formula & space group & theory & result \\
\hline
MgHg2CdTe4 & I-42m, #121 & DFT-r2SCAN & mean surface energy of the equilibrium shape 0.20 J/m²; share of the equilibrium shape on its main form of face 39 %; flatness of the equilibrium shape 1.7; elongation of the equilibrium shape 1; sphericity of the equilibrium shape 0.85; formation energy of a 5 nm particle -0.436 eV per atom \\
1T-ZrTe2 & P-3m1 & rVV10 & mean surface energy of the equilibrium shape 0.41 J/m²; share of the equilibrium shape on its main form of face 45 %; flatness of the equilibrium shape 2.43; elongation of the equilibrium shape 1; sphericity of the equilibrium shape 0.82; formation energy of a 5 nm particle -0.714 eV per atom \\
PtV2S7 & C2/m, #12 & r²SCAN+D4 & mean surface energy of the equilibrium shape 0.30 J/m²; share of the equilibrium shape on its main form of face 43 %; flatness of the equilibrium shape 2.18 \\
scheelite SrWO4 & I41/a & DFT-PBEsol & mean surface energy of the equilibrium shape 0.56 J/m²; share of the equilibrium shape on its main form of face 43 %; flatness of the equilibrium shape 1.22; elongation of the equilibrium shape 1; sphericity of the equilibrium shape 0.932; formation energy of a 5 nm particle -2.648 eV per atom \\